{"formula": "amorphous In-Zn oxide (In:Zn = 2:1)", "case": "O atom (bonded to 4 In at 2.19 to 2.27 Å), defect-free, quenched sample 8", "xc": "LAK on r2SCAN geometries", "remark": "such values missed their lab check; a learned potential made the glass", "¹⁷O NMR quadrupolar coupling parameter C_Q [MHz]": 2.53}
{"formula": "amorphous 10:1:1 indium-gallium-zinc oxide", "case": "O atom (bonded to 2 In and 1 Ga at 1.90 to 2.17 Å), quenched sample no. 7, free of defects", "xc": "r2SCAN with semicore states", "remark": "such values missed their lab check; a learned potential made the glass", "¹⁷O NMR quadrupolar coupling parameter C_Q [MHz]": 4.93}
{"formula": "amorphous Ga-Zn oxide (Ga:Zn = 1:2)", "case": "O atom (bonded to 1 Ga and 2 Zn at 1.81 to 1.98 Å), defect-free, quenched sample 3", "xc": "r2SCAN with semicore states", "remark": "such values missed their lab check; a learned potential made the glass; the sign means little, as η is near 1", "¹⁷O NMR quadrupolar coupling parameter C_Q [MHz]": 4.81}
{"formula": "amorphous 2:1:2 indium-gallium-zinc oxide", "case": "O atom (bonded to 1 In and 2 Ga; 2.69 Å from the defect) at interstitial H (charge -1; as H on metal; nearest metals Ga at 1.7 Å, In at 1.8 Å, Zn at 3.0 Å, In at 3.0 Å and Zn at 3.1 Å)", "xc": "HSE06 on r2SCAN geometries", "remark": "such values missed their lab check; a learned potential made the glass; usually not the lowest form at this charge; includes a lasting rearrangement of the glass", "¹⁷O NMR quadrupolar coupling parameter C_Q [MHz]": 5.42}
{"formula": "amorphous 2:3:1 indium-gallium-zinc oxide", "case": "O atom (bonded to 2 In and 1 Ga at 1.79 to 2.11 Å), quenched sample no. 8, free of defects", "xc": "LAK on r2SCAN geometries", "remark": "such values missed their lab check; a learned potential made the glass", "¹⁷O NMR quadrupolar coupling parameter C_Q [MHz]": 5.25}
{"formula": "amorphous 4:1:1 indium-gallium-zinc oxide", "case": "O atom (neighbours Ga at 1.87 Å (which has 4 O), Ga at 1.98 Å (4 O), Zn at 2.05 Å (3 O), In at 2.18 Å (5 O); 2.54 Å from the defect) at an O vacancy (charge 0; the missing O was bonded to 2 In, 1 Ga and 1 Zn; nearest metals Zn at 1.7 Å, Ga at 1.7 Å, In at 2.4 Å, In at 2.4 Å and Ga at 3.3 Å)", "xc": "HSE06 on r2SCAN geometries", "remark": "such values missed their lab check; a learned potential made the glass", "¹⁷O NMR quadrupolar coupling parameter C_Q [MHz]": 2.28, "quadrupolar asymmetry": 0.56}
{"formula": "amorphous In-Ga oxide (In:Ga = 1:2)", "case": "O atom (bonded to 1 In and 2 Ga; 3.93 Å from the defect) at interstitial H (charge -1; as a hydroxyl; nearest metals Ga at 2.4 Å, In at 2.6 Å, Ga at 2.7 Å, Ga at 2.8 Å and Ga at 3.1 Å)", "xc": "LAK on r2SCAN geometries", "remark": "such values missed their lab check; a learned potential made the glass; metals trap two of the electrons, and in HSE06 such forms are almost never as stable as charge +1; includes a lasting rearrangement of the glass", "¹⁷O NMR quadrupolar coupling parameter C_Q [MHz]": 2.87}
{"formula": "amorphous 1:2:1 indium-gallium-zinc oxide", "case": "O atom (bonded to 2 In and 1 Ga; 3.02 Å from the defect) at an O vacancy holding one H (charge -1; as H on metal; the missing O was bonded to 2 In, 1 Ga and 1 Zn; nearest metals Zn at 1.9 Å, In at 2.3 Å, In at 2.3 Å, Ga at 2.5 Å and In at 3.4 Å)", "xc": "LAK on r2SCAN geometries", "remark": "such values missed their lab check; a learned potential made the glass; it may ionize in a larger cell; metals trap two of the electrons, and in HSE06 such forms are almost never as stable as charge +1", "¹⁷O NMR quadrupolar coupling parameter C_Q [MHz]": 3.12}
{"formula": "a-Ga2O3", "case": "O atom (bonded to 3 Ga at 1.81 to 2.19 Å), quenched sample no. 6, free of defects", "xc": "LAK on r2SCAN geometries", "remark": "such values missed their lab check; a learned potential made the glass", "¹⁷O NMR quadrupolar coupling parameter C_Q [MHz]": 5.31}
{"formula": "amorphous indium-gallium oxide (3:1 In:Ga)", "case": "O atom (bonded to 3 In at 2.04 to 2.21 Å), quenched sample no. 8, free of defects", "xc": "r2SCAN with semicore states", "remark": "such values missed their lab check; a learned potential made the glass", "¹⁷O NMR quadrupolar coupling parameter C_Q [MHz]": 5.14}
{"formula": "amorphous gallium-zinc oxide (1:5 Ga:Zn)", "case": "O atom (bonded to 4 Zn; 3.10 Å from the defect) at interstitial H (charge +1; as a hydroxyl; nearest metals Zn at 2.4 Å, Zn at 2.5 Å, Zn at 2.6 Å, Zn at 2.6 Å and Ga at 2.8 Å)", "xc": "HSE06 on r2SCAN geometries", "remark": "such values missed their lab check; a learned potential made the glass", "¹⁷O NMR quadrupolar coupling parameter C_Q [MHz]": -2.05}
{"formula": "amorphous gallium-zinc oxide (2:1 Ga:Zn)", "case": "O atom (bonded to 2 Ga and 1 Zn; 3.55 Å from the defect) at interstitial H (charge -1; as H on metal; nearest metals Ga at 1.6 Å, Ga at 2.5 Å, Zn at 2.6 Å, Ga at 2.9 Å and Ga at 3.1 Å)", "xc": "HSE06 on r2SCAN geometries", "remark": "such values missed their lab check; a learned potential made the glass; usually not the lowest form at this charge; the sign means little, as η is near 1", "¹⁷O NMR quadrupolar coupling parameter C_Q [MHz]": 4.57}